Computed values

[r2SCAN+rVV10] monoclinic Ca₃IrNi₆B₂ [C2/m]: DOS within ~0.4 eV of EF = 0.512 states/eV per atom
[PBEsol] cubic Ba₃BiO [Pm3̄m] (remark: doubtful): DOS within ~0.4 eV of EF = 0.597 states/eV per atom
[PBEsol] trigonal NbW₄AlN₆ [P3m1]: DOS within ~0.4 eV of EF = 0.599 states/eV per atom, arithmetic mean of the Voigt and Reuss shear moduli = 71.55 GPa, E_Hill = 197.4 GPa, C11 = 328.7 GPa, C12 = 187.8 GPa, C13 = 242.7 GPa
[HSE06] monoclinic Ba₂CaPt₇B₂ [C2/m]: DOS within ~0.4 eV of EF = 0.176 states/eV per atom
[LDA] tetragonal Ba₃Sc₂O₇ [I4/mmm] (remark: doubtful: a missing or small moment may come from starting with too little spin, or none): DOS within ~0.4 eV of EF = 0.939 states/eV per atom
[HISS] Ba3Pt4Sn4 [I-42m], Sr substituting for Ba, 1 in 9: DOS within ~0.4 eV of EF = 0.513 states/eV per atom
[r2SCAN] Ca2RhAl3 [P63/mmc]: DOS within ~0.4 eV of EF = 0.463 states/eV per atom
[AM05] monoclinic Hf₃CoSi₃ [C2/m], Sb_Si defect (next to 3 Co, 5 Hf and 1 Si), 16.7% Sb doping (remark: doubtful: the average over energy may be far from the value at the Fermi level itself, and can even change the other way): DOS within ~0.4 eV of EF = 0.493 states/eV per atom
[PBEsol] trigonal YPdTl [P31m], V_Pd (q = 0) defect (next to 3 Tl and 6 Y), 27-atom simulation cell: DOS within ~0.4 eV of EF = 0.631 states/eV per atom
[MS1] tetragonal Ca₄PdAg [P4/mcc], Zn_Pd defect, 1 out of 4: DOS within ~0.4 eV of EF = 0.671 states/eV per atom
[r2SCAN+SOC] Sc7As2Te2 [Imm2] (remark: doubtful: the average over energy may be far from the value at the Fermi level itself, and can even change the other way): DOS within ~0.4 eV of EF = 0.864 states/eV per atom
[r2SCAN+SOC] tetragonal Y₂AuZn₇ [P4̄m2]: DOS within ~0.4 eV of EF = 0.496 states/eV per atom
[HSE06] trigonal Rh₂Ga₂Ge [P3̄m1], Si_Ga defect, 1 out of 12: DOS within ~0.4 eV of EF = 0.327 states/eV per atom
[HSE06] monoclinic Ba₃Ca [C2/m], Hf_Ca defect, 1 out of 8: DOS within ~0.4 eV of EF = 1.408 states/eV per atom
[HSE06] Cu3SbSe4 [I-42m], Ru substituting for Sb, 1 in 4: DOS within ~0.4 eV of EF = 0.171 states/eV per atom
[PBEsol] Cr3Si-type Nb₃Si, Cr_Si defect, 1 out of 8: DOS within ~0.4 eV of EF = 0.949 states/eV per atom
[PBEsol] SrHfCu4Al2 [P-6m2], neutral Sr vacancy, 32-atom cell: DOS within ~0.4 eV of EF = 0.473 states/eV per atom
[HSE06] orthorhombic Ba₂AgCu [Pmc2₁]: DOS within ~0.4 eV of EF = 0.584 states/eV per atom
[PBEsol] tetragonal LaFeRuGe₂ [I4̄m2], Cᵢ (q = 0) defect, 25-atom simulation cell: DOS within ~0.4 eV of EF = 0.661 states/eV per atom
[MS1] tetragonal Mg₂Sc₂Pd₃Pt₉ [I4/mmm]: DOS within ~0.4 eV of EF = 0.740 states/eV per atom
[LDA] Ta2Ir2Au [P4/mbm]: DOS within ~0.4 eV of EF = 0.609 states/eV per atom
[HSEsol+SOC] Ta4AlB10 [P6/mmm]: DOS within ~0.4 eV of EF = 0.210 states/eV per atom
[v2-sregTM] trigonal HfMoCN [P31m], Cr_Mo defect (6-fold site), 16.7% Cr doping: DOS within ~0.4 eV of EF = 0.441 states/eV per atom
[HSE06] PtAu15 [P-6m2]: DOS within ~0.4 eV of EF = 0.266 states/eV per atom
[r2SCAN] triclinic VMo₂S₄ [P1̄], Ta_V defect, 1 out of 4 (remark: doubtful: the cells may differ in a second way, such as a distortion that only some of them made, so their differences needn't come from the stated change): DOS within ~0.4 eV of EF = 0.353 states/eV per atom
[r2SCAN] tetragonal VNbMo₂O₁₀ [P4mm]: DOS within ~0.4 eV of EF = 0.257 states/eV per atom, electron spin polarization in an energy window around EF = -9.91 %, maximum site-projected spin moment = 0.657 μB
[r2SCAN+D3(BJ)] hexagonal Ti₃C₂As [P6₃/mmc], V_C (q = 0) defect, 48-atom simulation cell: DOS within ~0.4 eV of EF = 0.436 states/eV per atom
[PBEsol] La2Zn5Al3 [P-4m2]: DOS within ~0.4 eV of EF = 0.438 states/eV per atom
[LDA] V6Pb2O [P-3m1]: DOS within ~0.4 eV of EF = 0.799 states/eV per atom
[rVV10] trigonal Ti₂Mo₂S₇Te [P3m1]: DOS within ~0.4 eV of EF = 0.371 states/eV per atom, electron spin polarization in an energy window around EF = 15.79 %, maximum site-projected spin moment = 0.448 μB
[AM05] orthorhombic SrAuAg [Pnma], Ca_Sr defect, 1 out of 8: DOS within ~0.4 eV of EF = 0.350 states/eV per atom
[HSE06] tetragonal Rh₃NiGa₂ [P4/mmm], Pb_Ga defect, 1 out of 8 (remark: doubtful: the cell isn't fully relaxed): DOS within ~0.4 eV of EF = 0.264 states/eV per atom, electron spin polarization in an energy window around EF = -33.33 %, total spin moment per cell = 6.67 μB, maximum site-projected spin moment = 1.345 μB